Simulation summary

Compound  Space group  Case  Functional  Remark  Result
(0001) face of β-Si<sub>3</sub>N<sub>4</sub> bearing 6.0 NH<sub>2</sub> and 6.0 NH per 100 Å²  -  reaction N-H* + N-Ti(NMe2)3* → (N)2Ti(NMe2)2* + HNMe2 (later ligand exchange; following N-H* + Ti(NMe2)4 → N-Ti(NMe2)3* + HNMe2; the grafted Ti is bonded to one NH of the surface), periodic cell with a 1.50 nm² cross section  r2SCAN+rVV10  may be largely strain  Ti–N interatomic distance for the new bond in the product structure 2.01 Å
2×1-reconstructed (100) face of silicon with one hydrogen atom chemisorbed on every dimer atom  -  those unreacted Si-H bonds that were held in place (5 per cell) around the step Si-H* + CoCp2 → Si-C5H5* + CoH(C5H5), lateral cell size 1.2 nm²  finite-field PBEsol  not checked against measurements; each bond is taken as a local mode  total integrated IR intensity of their stretching bands before the step (out-of-plane polarization) 68 km/mol
an extra Ni atom in amorphous GeSe  -  mean over cells' lowest sites  r2SCAN+rVV10 on r2SCAN geometries  not checked against measurements; a learned potential made the glass  acceptor level (-/0) above E<sub>v</sub> 0.78 eV
NbAl<sub>3</sub>  I4/mmm  La incorporated on the Nb sublattice  DFT-r2SCAN  -  QTAIM atomic charge q(La) 0.28 e; local magnetic moment on La 0 μB; V<sub>rel</sub> 21.4 Å^3; d<sub>min</sub>(La-Al) 2.81 Å
polar Pca2₁ phase of HfO<sub>2</sub> with 3.12 cat.% Sc and 3.12 cat.% V  -  0 GPa, Hf<sub>30</sub>ScVO<sub>64</sub> quasirandom supercell, single configuration, single domain, 1-axis on the long axis, 3-axis on the polarization vector as defined from cubic fluorite  r2SCAN+rVV10  not checked against measurements  d33 -1.9 pm/V; d31 -5.5 pm/V; d32 -2.1 pm/V; d15 -4.4 pm/V; d24 6.6 pm/V; effective piezoelectric coefficient d33,f of a clamped film along c -3.98 pm/V
4H-SiC  -  N-Mg pair (N<sub>C</sub>–Mg<sub>Si</sub>), 4H polytype, charge +1, spin 1, on the hexagonal site of C and the quasi-cubic site of Si, about Cs symmetry, nucleus: N with 3 Si at 1.83 Å and 1 Mg at 2.04 Å, part of the defect, 3.48 Å from the atom with the most spin  DFT-HSE06  -  principal component of A(¹⁴N) with the smallest absolute value -0.41 MHz; ¹⁴N principal hyperfine coupling constant (middle by magnitude) -0.44 MHz; largest-magnitude principal value of the ¹⁴N hyperfine tensor -0.83 MHz; core spin-polarisation contribution to the ¹⁴N Fermi contact term -0.15 MHz
amorphous Al2SiO5  -  reaction Al-O + H2 → Al-H + H-O of one molecule with one Al-O bond, mean over 3 typical bonds  r2SCAN+rVV10  barely checked against measurements; a learned potential made the glass; probably about 0.2 eV too low, to judge by coupled cluster on molecules; the search is unsure in glasses with a metal; many such bonds gave no path; at some sites the attacked bond doesn't fully break; at some sites a higher saddle may lie on the way  barrier height ΔE‡ relative to the infinitely separated molecule and glass 2.62 eV
elementary step Al(C2H5)2* + RuCl4* → Al(C2H5)2Cl* + RuCl3* on Al/Ru-terminated RuAl(110)  -  -  optB88-vdW//rev-vdW-DF2  this method puts whole depositions too far uphill  reaction energy at infinite separation of the adsorbed species 0.21 eV
amorphous SiO2 with 4.1 OH per nm²  -  C atom (in a molecule with no bond to the surface; bonded to H and 2 C; one of 5 alike) of intact adsorbed aniline, coverage 0.69 per nm²  PBEsol ΔSCF on r2SCAN+rVV10 geometries  not checked against measurements; one small patch, and a learned potential made the glass; the surface is metastable, as it has a lower form  C 1s BE shift vs. C bound to H and 2 C in aniline vapor, averaged over 5 such atoms 0.00 eV
corundum (Al<sub>2</sub>O<sub>3</sub>)  -  interstitial Ta atom, charge 0, spin 1/2, about C1 symmetry, nucleus: Ta with 6 O at 2.16 to 2.22 Å and 2 Al at 2.31 Å, part of the defect and with the most spin  r2SCAN on HSE06 geometries  -  net unpaired spin inside the atomic Voronoi polyhedron 0.678 electrons
β-Ga<sub>2</sub>O<sub>3</sub>  -  vacancy-S pair (V<sub>O</sub>–S<sub>O</sub>), on O bonded to 3 Ga at 1.91 Å on average and O bonded to 4 Ga at 2.01 Å on average, magnetization 0 μB per cell at charge +2 and 1 μB per cell at charge +1, not the lowest-energy form at charge +1  DFT-r2SCAN  one charge is never the lowest (negative U); one charge would lose its carrier to a band; the host also self-traps holes; such energies were too low in their lab check  vertical transition energy for radiative hole capture, initial charge state +1 2.33 eV
InGaZnO<sub>4</sub>  P2/m  Mg-Li pair (Mg<sub>Zn</sub>–Li<sub>Zn</sub>), Ga and Zn ordered in rows, charge +1, spin 1, about Cs symmetry, nucleus: Zn with 4 O at 1.96 to 2.04 Å, 2.04 Å from the atom with the most spin, mean of 2 alike  DFT-HSE06  -  ⁶⁷Zn quadrupolar coupling constant C<sub>Q</sub> 14.6 MHz; quadrupolar asymmetry parameter η<sub>Q</sub> 0.44; net unpaired spin inside the atomic Voronoi polyhedron -0.002 electrons; net s-electron spin within the atom's projector augmented-wave sphere -0.003 electrons; p-orbital spin population in the atom's PAW sphere -0.005 electrons; N<sub>d</sub>↑ − N<sub>d</sub>↓ in the atom's PAW sphere 0.006 electrons
CuAl<sub>2</sub>  I4/mcm  Os incorporated on the Al sublattice, chemical-potential range limited by precipitation of the pure elements or by vacancies forming spontaneously, without other compounds as competing phases  optB86b-vdW on r2SCAN geometries  not checked against measurements  Os impurity formation energy in the Cu-rich limit, referenced to bulk Os 0.60 eV; Os impurity formation energy in the Al-rich limit, referenced to bulk Os 0.84 eV
removal of C<sub>2</sub>H<sub>4</sub> from gaseous Cr(C<sub>2</sub>H<sub>4</sub>)(CO)<sub>4</sub> to leave Cr(CO)<sub>4</sub>  -  -  PBE0-D3(BJ)//ωB97X-D3(BJ)  not checked against measurements  energy required to break the bond at T = 0 K 1.48 eV
rutile SnO<sub>2</sub>  P4<sub>2</sub>/mnm  N incorporated on the O sublattice, net spin moment: 1 μB for charge 0, 0 μB for charge -1  DD-r2SCAN + one-dimensional multiphonon theory with HSE06 coupling  other routes probably dominate; such values missed their lab check badly, and real capture can be far faster  hole trapping cross-section at room temperature, direct multiphonon mechanism, trap charge -1 before capture 1.2e-23 cm²
La-substituted polar orthorhombic ZrO<sub>2</sub> with La on 6.25% of cation sites, having compensating vacancies on 1.56% and uncompensated vacancies on 3.12% of its O sites  -  zero stress, one Zr<sub>30</sub>La<sub>2</sub>O<sub>61</sub> SQS supercell, coherent switching path through the t-phase  HSE06 on r2SCAN+rVV10 geometries  not checked against measurements; the tetragonal structure is distorted; the reversed state isn't stable  barrier to reach the tetragonal phase 10.0 meV per formula unit
amorphous In-Ga-Zn oxide (In:Ga:Zn = 3:2:1)  -  O atom (bonded to 1 Ga and 2 Zn; 3.36 Å from the defect) at an O vacancy (charge 0; the missing O was bonded to 1 In and 2 Ga; nearest metals In at 1.7 Å, Ga at 1.8 Å, Ga at 2.6 Å, Ga at 3.1 Å and In at 3.8 Å)  DFT-r2SCAN  such values missed their lab check; a learned potential made the glass  ¹⁷O C_Q -4.68 MHz; η<sub>Q</sub> 0.61
BAs (F-43m) with 6.25% of the B atoms replaced by Ge (2.3×10²¹ cm⁻³)  -  neutral dopants on a regular lattice, r2SCAN cell of the dopant-free crystal, SOC off  LAK on r2SCAN geometries  the same calculation in HSE06 missed its lab check  computed dopant-induced band-gap change ΔE<sub>g</sub> between host-derived band edges -0.165 eV
CoAl  Pm-3m  under a constant hydrostatic tension of 2 GPa, in tension along [111], other stresses relaxed, stress and strain counted from the hydrostatic state  DFT-r2SCAN  run without spin, though a magnetic state lies lower at the highest stress  volume change at 1% tensile strain 0.7 %; volume change at 2.5% tensile strain 1.6 %; volume change at 5% tensile strain 3.2 %; volume change at 7.5% tensile strain 4.8 %; volume change at 10% tensile strain 6.2 %; volume change at 12.5% tensile strain 7.7 %
Al replacing Si near the interface of SiO<sub>2</sub> on the polar Al<sub>0.25</sub>Ga<sub>0.75</sub>N surfaces  -  5.7 Å into amorphous SiO<sub>2</sub> from interface 2 (N face, (000-1), of Al<sub>0.25</sub>Ga<sub>0.75</sub>N), site bonded to 4 O  HISS  one site in one model; the same calculation in HSE06 missed its lab check  0/-1 trap level above the Al<sub>0.25</sub>Ga<sub>0.75</sub>N valence band edge 0.95 eV
anatase (TiO<sub>2</sub>)  -  Co incorporated on the Ti sublattice, charge +1, spin 1, about Cs symmetry, nucleus: Ti with 6 O at 1.93 to 1.97 Å, 3.72 Å from the atom with the most spin  PBEsol on HSE06 geometries  not checked against measurements; a lower, rearranged state exists; another electronic state than HSE06's  ⁴⁷Ti QCC 10.7 MHz
Si-doped MgZnO<sub>2</sub> (Pmc2₁) with 3.12% of the Zn sites replaced by Si (6.6×10²⁰ cm⁻³)  -  ordered alloy supercell, periodic charge-neutral doping, pristine r2SCAN lattice constants, SOC not included  LAK on r2SCAN geometries  the same calculation in HSE06 missed its lab check  ε<sub>F</sub> − ε<sub>v</sub> 3.848 eV; upward shift of the absorption onset energy 1.003 eV; electron optical effective mass 0.507 mₑ; intraband plasma frequency 1.90 eV
AuAl<sub>2</sub>  Fm-3m  B<sub>i</sub> migration, host Au pushed off its site and replaced by B in the relaxed initial state  RPBE + harmonic transition-state theory on rescaled r2SCAN geometries and vibrations  not checked against measurements; the lowest interstitial has a host atom off its site, which may take a high barrier to reach; the barrier differs much at the rougher settings that chose the path; most of the impurity would be trapped at vacancies, so a measured diffusivity would be lower  base-10 logarithm of the diffusivity D (m²/s) at 100 °C -13.0; base-10 logarithm of the diffusivity D (m²/s) at 400 °C -9.9; base-10 logarithm of the diffusivity D (m²/s) at 800 °C -8.6; diffusion E<sub>a</sub> (local Arrhenius slope, 400 °C) 0.50 eV; log₁₀ of the diffusivity prefactor in m²/s at 400 °C -6.2
adsorbate-free Mo (110) facet  -  C atom (in C10H9Ni; bonded to H and 2 C, and to 3 Mo of the surface) of reacted NiCp2 (split into C10H9Ni (on Mo) and H (on Mo)), adsorbate coverage of 0.89 per nm²  PBEsol ΔSCF on r2SCAN+rVV10 geometries  not checked against measurements; other products may be lower  C 1s BE shift from C with 4 bonded H neighbors in CH<sub>4</sub> vapor (WF of the adsorbate-free surface added) -1.46 eV
HfSiO4  I41/amd  Ni on Hf's site  DFT-HSE06  this method missed its lab check  lowest stable charge state q -3 e
amorphous Ga-Zn oxide (Ga:Zn = 2:1)  -  O atom (bonded to 2 Ga and 1 Zn; 2.87 Å from the defect) at an O vacancy (charge 0; the missing O was bonded to 2 Ga and 1 Zn; nearest metals Ga at 1.5 Å, Ga at 1.5 Å, Zn at 2.3 Å, Ga at 2.9 Å and Ga at 3.3 Å)  DFT-r2SCAN  not checked against measurements; a learned potential made the glass; with the core hole its sign may differ  O 1s binding energy shift without final-state effects, relative to the O average in the defect-free film -0.46 eV; defect-induced initial-state shift in the O 1s binding energy of the same atom -0.13 eV
reaction 5 TiCpCl3(g) + 63/2 SiH2I2(g) → Ti5Si3(s) + 5 CpH(g) + 21 SiHI3(g) + 15/2 SiCl2(g) + 37/2 H2(g)  -  -  ωB97M-V with measured sublimation enthalpies and rev-vdW-DF2's formation energy of the solid  this method missed its lab check  reaction enthalpy at 298 K 12.20 eV
C substituting for Si at the coincidence interface of C54 TiSi<sub>2</sub>(001) with two sheets of graphene  -  substituting for Si 2.4 Å from the interface plane, one solute atom per 0.59 nm², matched at 1:4 surface cells, rotated by 0.1°, graphene strained by -2.8% and -3.4%, with a the shortest axis and c the longest  r2SCAN+rVV10  not checked against measurements; an idealized interface, with no sites tried inside the graphene  segregation energy from its most stable form, off the lattice sites beside an empty Si site, in bulk TiSi2 (negative if bound) -1.94 eV
AlN  -  H-Ca pair (H<sub>i</sub>–Ca<sub>Al</sub>), most favourable atomic arrangement for each defect charge  DFT-HSE06  the pair may not be bound; not checked against measurements  ε(0/-2) − E<sub>VBM</sub> at ΔV/V = -1.5% (hydrostatic) 4.189 eV; ε(0/-2) − E<sub>VBM</sub> at ΔV/V = +1.5% (hydrostatic) 4.135 eV; defect level E(0/-2) − E<sub>v</sub>, (001) biaxial strain of -2% 4.380 eV; defect level E(0/-2) − E<sub>v</sub>, (001) biaxial strain of +2% 3.925 eV; Fermi level above E<sub>V</sub> at which the stable charge state changes between 0 and -2, for the lowest-energy defect orientation at -1% strain under uniaxial stress along [100] 4.204 eV; Fermi level above E<sub>V</sub> at which the stable charge state changes between 0 and -2, for the lowest-energy defect orientation at +1% strain under uniaxial stress along [100] 4.114 eV
missing O atom near the interface of a GeO<sub>2</sub> film on Ge(001)  -  0.6 Å into the amorphous GeO2 from interface 1, total charge 0, reaction: among the atoms of Ge-Ge + NH3, a step that breaks N-H and forms Ge-H  HISS  one path at one site in one model; a more direct path may be much lower; an end point may not be fully relaxed; not checked against measurements  reverse reaction barrier 0.48 eV
amorphous indium gallium oxide with an atomic In:Ga ratio of 2:1  -  Ga atom (bonded to 4 O; 3.47 Å from the defect) at interstitial H (charge +1; as a hydroxyl; nearest metals In at 2.5 Å, In at 2.6 Å, Ga at 2.6 Å, In at 3.0 Å and In at 3.3 Å)  DFT-r2SCAN  not checked against measurements; a learned potential made the glass; without the cell's charged background, about 0.2 eV higher per unit of positive charge; with the core hole its sign may differ  Ga 1s binding energy shift without final-state effects, relative to the Ga average in the defect-free film 0.23 eV; defect-induced initial-state shift in the Ga 1s binding energy of the same atom 0.20 eV
monoclinic ZrO2  P21/c  F on O's site next to Nb on Zr's site, charge +1, spin 1/2, on the O site with 3 Zr at a mean 2.09 Å, about C1 symmetry, nucleus: O with 1 Nb at 2.08 Å and 3 Zr at 2.19 to 2.29 Å, 2.08 Å from the atom with the most spin  r2SCAN on HSE06 geometries  in a test radical the isotropic part was over 25% off the all-electron value  Fermi contact hyperfine coupling a<sub>iso</sub> of ¹⁷O -1.78 MHz; uniaxial hyperfine constant b of the oxygen-17 nucleus (A∥ = a + 2b) -3.94 MHz